Within r²SCAN-D4//PBE0-D3(BJ), the gas-phase reaction Li(OtBu) → Li(OH) + Me2C=CH2 (remark: not checked against measurements) is found to have a reaction enthalpy ΔH_r at T = 298 K of 69.3 kJ mol⁻¹.
Within B2GP-PLYP-D3(BJ)//ωB97X-D3(BJ), the gas-phase dissociative electron attachment e⁻ + SiCl(NMe2)2 → Si(NMe2)2 + Cl⁻ (remark: not checked against measurements) is found to have a minimum energy thermochemically required for the reaction at 0 K of -0.61 eV.